Task: estimate the r²SCAN with HSE06 band edges result for Hf3Rh5 on top of InAlAs2(001) (remark: this method failed its lab check).
Answer: Schottky barrier to the conduction band 0.46 eV and Schottky barrier to the valence band 0.90 eV